HSE06 predicts that zinc telluride (ZnTe) (carriers: holes) has a least vertical distance from the holes' band to the next, near its edge, in HSE06 of 0.00 eV.